Formula & Symmetry & System & Theory & Result \\
\hline
hexagonal GaInO$_3$ & - & +2.25% shear strain between [0001] and [11-20] & DFT (PBEsol) & strain energy E$_s$ 1.692 meV/atom; τ 2.087 GPa \\
Se$_5$Sn$_3$Te & R3, no. 146 & -1.5% biaxial strain in the (0001) plane & DFT (LDA) & strain energy E$_s$ 3.951 meV/atom; average in-plane stress (tensile positive) -1.675 GPa \\
InPd$_3$ & Pm$\bar{3}$m, no. 221 & +1.6% uniaxial strain along [110] & SevenNet-0 (machine-learned potential) & strain energy E$_s$ 1.236 meV/atom; stress along the uniaxial loading direction (positive for tension) 1.449 GPa \\
Mg6TiO8 & Fm-3m & +1.5% uniaxial strain along [001], other dimensions held & rigid-ion Morse (force field) & strain energy E$_s$ 1.565 meV/atom; stress along the uniaxial loading direction (positive for tension) 3.141 GPa \\